Simulation summary

formula  system  theory  remark  result
a-HfO<sub>2</sub> with OH coverage of 6.7 nm⁻²  As atom (bonded to 3 H, and to Hf of the surface) of intact adsorbed AsH3, coverage 0.84 per nm²  HSE06 ΔSCF on r2SCAN+rVV10 geometries  not checked against measurements; one small patch, and a learned potential made the glass  ΔE<sub>B</sub>(As 3d5/2) relative to As bound to 3 H in AsH<sub>3</sub>(g) -1.10 eV
clean (001) face of TiSi<sub>2</sub> in the C54 structure  As atom (bonded to 3 H, and to Ti of the surface) of intact adsorbed AsH3, coverage 0.64 per nm²  RPBE ΔSCF on r2SCAN+rVV10 geometries  not checked against measurements; the thin slab distorts; the surface is metastable, as it has a lower form; at best metastable, as a reacted form is lower  As 3d5/2 binding energy shift relative to As bonded to 3 H in gas-phase AsH<sub>3</sub>, with the work function of the adsorbate-free surface added -2.32 eV
bare Cu(111)  As atom (bonded to 3 H, and to Cu of the surface) of intact adsorbed AsH3, coverage 1.14 per nm²  r2SCAN ΔSCF on r2SCAN+rVV10 geometries  not checked against measurements  As 3d5/2 binding energy shift relative to As bonded to 3 H in gas-phase AsH<sub>3</sub>, with the work function of the adsorbate-free surface added -1.37 eV; arsenic 3d5/2 chemical shift (initial-state part, relative to arsenic bonded to 3 H in AsH<sub>3</sub> vapour, after adding the work function of the surface without adsorbates) 1.81 eV; As 3d5/2 binding-energy shift due to final-state effects, relative to arsenic bonded to 3 hydrogen atoms in gaseous AsH<sub>3</sub>, after adding the work function of the surface without adsorbates -3.18 eV
adsorbate-free cubic-phase TaN(100) with structural distortion  As atom (in AsH2; bonded to 2 H, and to 2 Ta of the surface) of reacted AsH3 (split into AsH2 (on Ta) and H (on Ta)), coverage 0.65 per nm²  RPBE ΔSCF on r2SCAN+rVV10 geometries  not checked against measurements; the thin slab distorts; the surface is metastable, as it has a lower form; the slab is probably too thin, so it may be 0.4 eV off; other products may be lower  As 3d5/2 binding energy shift relative to As bonded to 3 H in gas-phase AsH<sub>3</sub>, with the work function of the adsorbate-free surface added -3.86 eV
bare (110) face of GaAs  surface As atom (bonded to 3 Ga, and to Mo of the adsorbate; 0.3 Å below the adsorbate-free surface's top heavy atom) beside intact adsorbed MoO2Cl2, coverage 0.74 per nm²  PBEsol ΔSCF on r2SCAN+rVV10 geometries  its lab check passed, but had no case like this  As 3d5/2 binding energy shift relative to the substrate peak 0.24 eV
bare (110) face of In<sub>0.5</sub>Ga<sub>0.5</sub>As  surface As atom (bonded to 2 Ga and In; 0.2 Å below the surface's top heavy atom; one of 3 alike)  HSE06 ΔSCF on r2SCAN+rVV10 geometries  its lab check passed, but had no case like this; the alloy is an ordered stand-in  As 3d5/2 binding energy shift relative to the substrate peak -0.19 eV
pristine (0001) facet of α-phase Al<sub>2</sub>O<sub>3</sub>  As atom (bonded to 3 H, and to Al of the surface) of intact adsorbed AsH3, coverage 0.73 per nm²  r2SCAN ΔSCF on r2SCAN+rVV10 geometries  not checked against measurements  ΔE<sub>B</sub>(As 3d5/2) relative to As bound to 3 H in AsH<sub>3</sub>(g) 0.54 eV; As 3d5/2 initial-state shift vs. As bound to 3 H in AsH<sub>3</sub>(g) 1.71 eV; final-state contribution to the As 3d5/2 core-level shift relative to As bonded to 3 H in gas-phase AsH<sub>3</sub> -1.17 eV
bare (110)-oriented molybdenum surface  As atom (bonded to 4 Mo of the surface) of reacted AsH3 (split into As (on Mo) and 3 × H (on Mo)), coverage 0.89 per nm²  r2SCAN ΔSCF on r2SCAN+rVV10 geometries  not checked against measurements; other products may be lower  As 3d5/2 binding energy shift relative to As bonded to 3 H in gas-phase AsH<sub>3</sub>, with the work function of the adsorbate-free surface added -4.24 eV; arsenic 3d5/2 chemical shift (initial-state part, relative to arsenic bonded to 3 H in AsH<sub>3</sub> vapour, after adding the work function of the surface without adsorbates) 0.00 eV; As 3d5/2 binding-energy shift due to final-state effects, relative to arsenic bonded to 3 hydrogen atoms in gaseous AsH<sub>3</sub>, after adding the work function of the surface without adsorbates -4.24 eV
clean (010) face of orthorhombic NiSi (Pnma, shortest axis b)  As atom (bonded to 3 H, and to Ni of the surface) of intact adsorbed AsH3, coverage 0.89 per nm²  r2SCAN ΔSCF on r2SCAN+rVV10 geometries  not checked against measurements; the thin slab distorts; the surface is metastable, as it has a lower form; at best metastable, as a reacted form is lower  As 3d5/2 binding energy shift relative to As bonded to 3 H in gas-phase AsH<sub>3</sub>, with the work function of the adsorbate-free surface added -1.57 eV; arsenic 3d5/2 chemical shift (initial-state part, relative to arsenic bonded to 3 H in AsH<sub>3</sub> vapour, after adding the work function of the surface without adsorbates) 1.47 eV; As 3d5/2 binding-energy shift due to final-state effects, relative to arsenic bonded to 3 hydrogen atoms in gaseous AsH<sub>3</sub>, after adding the work function of the surface without adsorbates -3.04 eV
bare (0001)-oriented cobalt surface  As atom (bonded to 3 Co of the surface) of reacted AsH3 (split into As (on Co) and 3 × H (on Co)), coverage 1.19 per nm²  r2SCAN ΔSCF on r2SCAN+rVV10 geometries  not checked against measurements; other products may be lower  As 3d5/2 binding energy shift relative to As bonded to 3 H in gas-phase AsH<sub>3</sub>, with the work function of the adsorbate-free surface added -3.95 eV; arsenic 3d5/2 chemical shift (initial-state part, relative to arsenic bonded to 3 H in AsH<sub>3</sub> vapour, after adding the work function of the surface without adsorbates) 0.61 eV; As 3d5/2 binding-energy shift due to final-state effects, relative to arsenic bonded to 3 hydrogen atoms in gaseous AsH<sub>3</sub>, after adding the work function of the surface without adsorbates -4.56 eV
gaseous trimethylarsine (AsMe3)  As atom (bonded to 3 C), isolated molecule  r2SCAN ΔSCF on r2SCAN+rVV10 geometries  its lab check passed, but lacked some of these elements  ΔE<sub>B</sub>(As 3d5/2) relative to As bound to 3 H in AsH<sub>3</sub>(g) -1.23 eV; As 3d5/2 initial-state shift vs. As bound to 3 H in AsH<sub>3</sub>(g) -0.53 eV; final-state contribution to the As 3d5/2 core-level shift relative to As bonded to 3 H in gas-phase AsH<sub>3</sub> -0.70 eV
bare (111)-oriented rhodium surface  As atom (bonded to 3 H, and to Rh of the surface) of intact adsorbed AsH3, coverage 1.01 per nm²  PBEsol ΔSCF on r2SCAN+rVV10 geometries  not checked against measurements; at best metastable, as a reacted form is lower  As 3d5/2 binding energy shift relative to As bonded to 3 H in gas-phase AsH<sub>3</sub>, with the work function of the adsorbate-free surface added -1.25 eV
gaseous triethoxyarsine (As(OEt)3)  As atom (bonded to 3 O), isolated molecule  HSE06 ΔSCF on r2SCAN+rVV10 geometries  its lab check passed, but lacked some of these elements  ΔE<sub>B</sub>(As 3d5/2) relative to As bound to 3 H in AsH<sub>3</sub>(g) 0.69 eV